Calculations on Ag3Ga (space group Pm-3m) (+1.6% biaxial strain in the (111) plane, other dimensions held) with PET-OMat-S (machine-learned potential) (remark: without LO-TO splitting) yield an ω$_{max}$(Γ) of 137 1/cm.

With DFT-PBEsol, we obtain for AlGa$_{5}$P$_{4}$Sb$_{2}$ (space group Pmm2) a minimum optical phonon frequency ω$_{min}$ at the Γ point (imaginary modes negative) of 48.44 1/cm.

Calculations on Ti2AuH2 (space group I4/mmm) with OFR2 yield an electronic density of states near the Fermi level (within about 0.2 eV) of 0.861 states/eV per atom.

Calculations on Cu2SnSSe2 (space group Cmc21) with vdW-DF-cx yield a calculated energy band gap of 0.00 eV.

Calculations on PbAl$_{4}$Ni (space group P4/mmm) with DFT-PBEsol yield a calculated energy band gap of 0.00 eV.

Calculations on GaMnInF$_{6}$ (space group P312) (-3% biaxial strain in the (0001) plane) with PET-OMat-S (machine-learned potential) yield an average volume per atom of 16.9 Å³/atom.

With DFT-r2SCAN, we obtain for TiNbC$_{2}$ (space group P4/mmm) a calculated energy band gap of 0.00 eV.

Calculations on HgCd$_{3}$S$_{3}$Te (space group Pmm2) with DFT-r2SCAN yield a calculated energy band gap of 0.48 eV.

Calculations on Zr$_{3}$S$_{5}$Te (space group P3m1) with r2SCAN+D3(BJ) yield a minimum optical phonon frequency ω$_{min}$ at the Γ point (imaginary modes negative) of 22.05 1/cm.

With r2SCAN50, we obtain for BSi$_{2}$P (space group I$\bar{4}$2d) (+1.2% uniaxial strain along [100]) a calculated lowest direct bandgap of 2.883 eV.

With BLYP, we obtain for InAuSc$_{2}$ (space group P4/mmm) an electronic density of states near the Fermi level (within about 0.2 eV) of 0.850 states/eV per atom, a G$_{VRH}$ of 29.65 GPa, a Young's modulus (Voigt–Reuss–Hill average) of 78.26 GPa, an elastic stiffness constant C$_{11}$ of 106.4 GPa, an elastic stiffness constant C$_{12}$ of 50.35 GPa and an elastic stiffness constant C$_{13}$ of 61.56 GPa.

Calculations on ordered Cd$_{0.5}$Mg$_{0.5}$Se (space group Pmc2$_{1}$) with SG4 (remark: without LO-TO splitting) yield an ω$_{max}$(Γ) of 285 1/cm.